DFT results

With DFT-LDA, we obtain for the orthorhombic zirconium zinc silicide Zr2ZnSi (0 1 0) surface [Amm2] (t_film = 7.6 Å) (remark: doubtful: it includes the strain energy of another functional's geometry) a specific surface energy of 2.3 J m⁻².
Calculations on the hexagonal Ti-Ta-Al compound TiTaAl (10-10) surface [P63/mmc] (t_film = 3.9 Å) with PET-OMat-S (machine-learned potential) yield a specific surface energy of 2.2 J m⁻².
With DFT (PBEsol), we obtain for the (100) surface of LaPtGa2Al [Imm2] (17.0 Å film) a specific surface energy of 1.4 J m⁻².
Calculations on the (001) surface of CsTeSe3 [P21/c] (19.6 Å film) with DFT (PBEsol) yield a specific surface energy of 0.2 J m⁻².
With HSE06 hybrid DFT, we obtain for the (110) surface of GdCu [Pm-3m] (7.3 Å film) (remark: doubtful: it includes the strain energy of another functional's geometry) a specific surface energy of 1.0 J m⁻².
With PET-OMat-S (machine-learned potential), we obtain for the hexagonal Sr-Pt-Zn compound Sr2Pt3Zn6 (10-10) surface [P-62m] (t_film = 6.7 Å) a specific surface energy of 0.8 J m⁻².
Calculations on the tetragonal Mg-Pt-Cu compound Mg4PtCu (1 0 0) surface [I422] (t_film = 12.8 Å) with r²SCAN+D3(BJ)-ATM yield a specific surface energy of 1.4 J m⁻².
Calculations on the monoclinic strontium uranium copper sulfide Sr2UCu2S5 (0 1 0) surface [C2/m] (t_film = 5.9 Å) with MACE-MPA-0 (machine-learned potential) yield a specific surface energy of 0.7 J m⁻².